DFT results

We ran optB88-vdW//r²SCAN+rVV10 on dichlorobis(cyclopentadienyl)hafnium adsorbed on a full inhibitor layer of acetic acid (bound by AcOH + NH2* → C2H3O2* + NH3; 4.3 per nm²), less one molecule per cell, on amorphous Si3N4 with 4.3 NH2 and 4.3 NH per nm² (1.16 nm² cell) (remark: not checked against measurements; one patch of a glass that a learned potential made; the slab has a lower form) and found that its molecular ΔE_ads (negative for binding) is -1.25 eV.
When pentakis(dimethylamido)tantalum adsorbed on a full inhibitor layer of acetic acid (bound by AcOH + OH* → C2H3O2* + H2O; 0.7 per nm²) on methylated amorphous SiO2 (a model of SiOCH), with 2.8 Si-CH3 and 1.4 OH per nm² (1.45 nm² cell) is calculated with optB88-vdW//r²SCAN+rVV10 (remark: not checked against measurements; one patch of a glass that a learned potential made; the slab may have a lower form), the molecular ΔE_ads (negative for binding) is -0.93 eV.